Compound & Space group & Theory & Calculated smallest direct gap [eV] \\
\hline
Ba$_2$ZrTiO$_6$ & P4/mmm & WC & 2.257 \\